First-principles data

According to GGA-PBEsol, Hf2SnSiO8 (space group I-4m2) (remark: doubtful: it includes the strain energy of another functional's geometry) has a ΔE_mix vs. I41/amd HfSiO4 and I41/amd HfSnO4 of 34.30 meV per atom.
According to SCAN, CaIrO3 (space group Cmcm) has a mean density of states in a window of roughly ±0.4 eV centred on E_F of 0.286 states/eV per atom, a spin polarization around the Fermi energy of -45.69 % and a largest on-site spin moment of 0.610 μB.
According to GGA-PBEsol, the (11-20) surface of Si2GeSn (space group P3m1) (8.1 Å film, hydrogen-capped) has an E_vac − E_VBM of 4.72 eV.
According to r²SCAN, La substituting for Ba in BaSrHfTiO6 (space group F-43m) (1 in 4) (remark: doubtful) has a net spin magnetic moment per cell of 0.234 μB and a largest on-site spin moment of 0.036 μB.